First-principles data

Task: estimate the r2SCAN+rVV10 result for Cs2MoSe4 (space group No. 62).
Answer: mean electron mass 1.30 m_e

Task: estimate the r2SCAN result for Sr3Pt3Cu (space group No. 12).
Answer: electrons per atom (filled shells, Pt 5d) 9.5, band centre from the Fermi level (filled shells, Pt 5d) -2.62 eV, electrons per atom (filled shells, Cu 3d) 9.8 and band centre from the Fermi level (filled shells, Cu 3d) -2.74 eV